Computed values

trigonal ordered Sc0.5Ga0.5N in #156, biaxially strained by -2% in the (0001) plane / DFT (r2SCAN) / electron effective mass: 0.24 m_e